Calculations on an O atom (neighbours Ga at 1.79 Å (which has 4 O), Zn at 1.94 Å (4 O), Ga at 2.00 Å (4 O); 2.64 Å from the defect) at interstitial H (charge -1; as H on metal; nearest metals Ga at 1.6 Å, Ga at 2.7 Å, Zn at 2.7 Å, Zn at 3.0 Å and Zn at 3.3 Å) in amorphous phase of In-Ga-Zn-O with 1:2:1 cation stoichiometry with HSE06 on r2SCAN geometries (remark: such values missed their lab check; a learned potential made the glass; usually not the lowest form at this charge) yield an oxygen-17 quadrupolar coupling C_Q of 5.41 MHz and a η (EFG) of 0.71. Calculations on an O atom (bonded to 1 In, 2 Ga and 1 Zn at 1.89 to 2.26 Å) in amorphous phase of In-Ga-Zn-O with 1:4:1 cation stoichiometry (defect-free, melt-quenched sample 4) with DFT (r2SCAN) (remark: such values missed their lab check; a learned potential made the glass) yield an oxygen-17 quadrupolar coupling C_Q of 2.69 MHz and a η (EFG) of 0.55. Calculations on an O atom (bonded to 3 In and 1 Zn at 2.05 to 2.27 Å) in amorphous ternary oxide containing indium and zinc in a mole ratio of 2 to 1 (defect-free, melt-quenched sample 4) with HSE06 on r2SCAN geometries (remark: such values missed their lab check; a learned potential made the glass) yield an oxygen-17 quadrupolar coupling C_Q of 3.89 MHz. With LAK on r2SCAN geometries, we obtain for an O atom (bonded to 1 In and 2 Ga; 3.34 Å from the defect) at an O vacancy (charge 0; the missing O was bonded to 1 In and 3 Ga; nearest metals Ga at 1.6 Å, Ga at 1.7 Å, Ga at 2.3 Å, In at 2.7 Å and Ga at 3.2 Å) in amorphous ternary oxide containing indium and gallium in a mole ratio of 1 to 2 (remark: such values missed their lab check; a learned potential made the glass) an oxygen-17 quadrupolar coupling C_Q of 5.34 MHz. With DFT (r2SCAN), we obtain for an O atom (bonded to 3 Ga at 1.82 to 1.95 Å) in amorphous Ga2O3 (defect-free, quenched sample 6) (remark: such values missed their lab check; a learned potential made the glass) an oxygen-17 quadrupolar coupling C_Q of 4.64 MHz and a η (EFG) of 0.54. Calculations on an O atom (bonded to 2 In, 1 Ga and 1 Zn at 1.85 to 2.30 Å) in amorphous InGaZnO4 (cooled at 3 K/ps) (defect-free, quenched sample 6) with HSE06 on r2SCAN geometries (remark: such values missed their lab check; a learned potential made the glass) yield an oxygen-17 quadrupolar coupling C_Q of 1.91 MHz. With LAK on r2SCAN geometries, we obtain for an O atom (bonded to 4 In; 3.11 Å from the defect) at an O vacancy holding one H (charge -1; as H on metal; the missing O was bonded to 1 In and 2 Ga; nearest metals In at 1.7 Å, Ga at 1.9 Å, Ga at 2.4 Å, In at 3.2 Å and Ga at 3.4 Å) in amorphous ternary oxide containing indium and gallium in a mole ratio of 2 to 1 (remark: such values missed their lab check; a learned potential made the glass; it may ionize in a larger cell; metals trap two of the electrons, and in HSE06 such forms are almost never as stable as charge +1) an oxygen-17 quadrupolar coupling C_Q of -0.87 MHz. Calculations on an O atom (bonded to 3 In and 1 Zn; 3.00 Å from the defect) at an O vacancy with one H 2.2 Å away (charge -1; as H on metal; the missing O was bonded to 1 In and 3 Zn; the metals nearest to the vacant site are Zn at 1.5 Å, In at 1.9 Å, Zn at 2.4 Å, Zn at 2.5 Å and Zn at 3.7 Å) in amorphous In-Ga-Zn oxide (In:Ga:Zn = 2:1:2) with LAK on r2SCAN geometries (remark: such values missed their lab check; a learned potential made the glass; metals trap two of the electrons, and in HSE06 such forms are almost never as stable as charge +1) yield an oxygen-17 quadrupolar coupling C_Q of 1.32 MHz.